Simulation summary

Within LC-ωPBE-D3(BJ)/SMD//B3LYP-D4, the breaking of the Al-P bond in a cluster model of AlP, AlCl2(H2O)-PH2, on reaction with HCl in the aqueous phase (pathway with the new ligand coordinating to the metal first, 3 additional explicit waters, preformed etchant complex at 1 mol/L) (remark: this method missed its lab check; the metal has fewer neighbors than in many solids, so may react far more easily than its film; the metal may hold too few waters; ωB97M-V's barriers on metals are below measured ones) is found to have a Gibbs free energy barrier at 25 °C (largest rise from the reactants or any preceding minimum) of 52.4 kJ mol⁻¹ and a lg(k/s⁻¹) per bond from Eyring theory at 25 °C and c(preassociated etchant) = 1 mol/L of 3.6.
An O atom (bonded to 3 Ga; 3.19 Å from the defect) at an O vacancy holding one H (charge +1; as H on metal; the missing O was bonded to 2 Ga and 1 Zn; nearest metals Ga at 1.7 Å, Zn at 1.8 Å, Ga at 3.0 Å, Zn at 3.3 Å and Ga at 3.5 Å) in gallium zinc oxide (amorphous, 2 Ga per 1 Zn) was studied in HSE06 on r²SCAN geometries (remark: such values missed their lab check; a learned potential made the glass), where its ¹⁷O quadrupolar coupling constant C_Q equals 5.35 MHz.
The reaction Y-O + NH3 → Y-NH2 + H-O of one molecule with one Y-O bond in Y2O3 (amorphous) (breaking one 2.19 Å bond, chosen for its low saddle-point energy, between an attacked Y with 6 O ligands and a leaving O linking 3 Y at 113° and 124° to the bond) was studied in PBE0-D3(BJ) on r²SCAN+rVV10 geometries (remark: a learned potential made the glass; the attacked bond doesn't fully break), where its theoretical transition-state band gap at Γ equals 5.88 eV and its theoretical product-state energy gap of the cell at the Gamma point equals 5.84 eV.
C on O's site with added H near the interface of amorphous SiO2 on amorphous InGaZnO4 (model 2) (within non-crystalline InGaZnO4, 3.4 Å from interface no. 2) was studied in hybrid DFT (HSE06) (remark: one site in one model), where its net spin polarization N↑ − N↓ in charge state +1 equals 0.00 μB.